Calculated properties

Calculations on Hf2NbB2 (P4/mbm) with r²SCAN yield a width of hyperbolic range of 0.00 eV and a mean interband ε2 from 800 to 2500 nm of 38. Calculations on Ni5As (Cmmm) with r²SCAN yield a width of hyperbolic range of 0.00 eV and a mean interband ε2 from 800 to 2500 nm of 56.